Computed values

Within r2SCAN+rVV10, a full inhibitor layer of (dimethylamino)trimethylsilane (bound by SiMe3(NMe2) → SiC5H14N* + ½ H2) on clean Co(0001) (1.47 nm² cell, 2.0 molecules per nm²) is found to have a mean C–Co bond distance between adsorbate and surface of 2.20 Å, a mean N–Co bond distance between adsorbate and surface of 2.10 Å, a mean charge of a molecule's largest adsorbed fragment from Bader analysis of -0.38 e and an inhibitor-induced change in the dipole moment of the cell, relative to the uninhibited surface, positive if its positive end points away from the surface of 1.78 e Å.